- MgO (space group Fm-3m), Al on Mg's site next to N on O's site, charge +1, spin 1/2, about C2v symmetry, nucleus: Mg with 5 O at 2.05 to 2.13 Å and 1 N at 2.16 Å, 2.16 Å from the atom with the most spin, mean of 4 alike: PBEsol on HSE06 geometries e²qQ/h for ²⁵Mg 1.76 MHz, Voronoi spin population of the atom 0.013 electrons